Calculated properties

Within HSE06, P-doped Er₃Si₅(112̄1)/Si(001) interface (P on Si site) (1.69·10¹⁴ at./cm²) (remark: a lone dopant may differ; an idealized interface; the same calculation in r2SCAN failed its lab check) is found to have a relative energy E_rel on an interior Si lattice site (main interface site taken as zero) of 1.39 eV, a relative energy (Si site in the 3rd Si atomic layer vs. main interface site) of 0.80 eV, a ΔE vs. main interface site (Si site, Er₃Si₅ atomic layer 1) of 0.00 eV, an energy to move the dopant from the main interface site to the Si site in the third atomic layer of Er₃Si₅ of 0.09 eV and a dopant energy on the Si sublattice deep inside Er₃Si₅, relative to the primary interface site of 0.57 eV.
Mo substituting for Ni at the NiGe(001)/Ge(001) interface (1.03·10¹⁴ at./cm²) was studied in r2SCAN (remark: the contact is strongly strained; an idealized interface; this method failed its lab check), where its relative energy E_rel on an interior Ge lattice site (main interface site taken as zero) equals 2.50 eV, its relative energy for Ni-site substitution in the fourth NiGe atomic layer (main interface site = 0) equals 0.18 eV, its relative energy for Ni-site substitution in the 5th NiGe atomic layer (main interface site taken as zero) equals 0.00 eV and its dopant energy on the Ni sublattice deep inside NiGe, relative to the primary interface site equals 0.62 eV.
Within HSE06, arsenic occupying Ge or Si lattice sites at the interface of Si₀.₇₅Ge₀.₂₅ on (110)-oriented silicon (1.19·10¹⁴ at./cm²) (remark: the alloy is an ordered stand-in) is found to have a relative energy E_rel on an interior Si lattice site (main interface site taken as zero) of 0.03 eV, a ΔE vs. main interface site (Ge site, Si₀.₇₅Ge₀.₂₅ atomic layer 1) of 0.00 eV, a ΔE (substituting for Ge in Si₀.₇₅Ge₀.₂₅ atomic layer 2, relative to the main interface site) of 0.00 eV and a dopant energy on the Ge sublattice deep inside Si₀.₇₅Ge₀.₂₅, relative to the primary interface site of -0.02 eV.
Within r2SCAN, Sn in place of Ge or Si at the interface of Si0.5Ge0.5 on Si(111) (1.95×10¹⁴ per cm²) (remark: the alloy is an ordered stand-in) is found to have a relative energy E_rel on an interior Si lattice site (main interface site taken as zero) of 0.04 eV, an energy at the substitutional site in the sixth Si atomic layer relative to the main interface site of 0.04 eV, a relative energy (Si site in the 3rd Si atomic layer vs. main interface site) of 0.03 eV, a substitutional impurity energy in the second atomic plane of silicon, referenced to the principal interface site of 0.03 eV, an energy on the substitutional site in the first atomic layer of Si relative to the main interface site of 0.00 eV and a dopant energy on the Si sublattice deep inside Si₀.₅Ge₀.₅, relative to the primary interface site of 0.06 eV.